First-principles data

r2SCAN meta-GGA predicts that MgIrSn2 (Cmcm) (+3% uniaxial strain along [001], other dimensions held) has a density of states within about 0.2 eV of the Fermi energy of 0.268 states/eV per atom, a strain energy of 9.459 meV atom⁻¹ and an applied uniaxial stress (σ > 0 for tension) of 4.942 GPa.
PBEsol+D3(BJ) predicts that C10H8N2S2 (No. 14) (pressurized to 4.5 GPa) has a theoretical VBM–CBM gap of 2.35 eV.
HSE06 hybrid DFT gives La4PtO8 (No. 65) (remark: doubtful) a hole eff. mass (directional harmonic avg.) of 4.817 mₑ.
MS2 predicts that SnZnHf2O6 (No. 146) has an electron effective mass of 1.22 mₑ.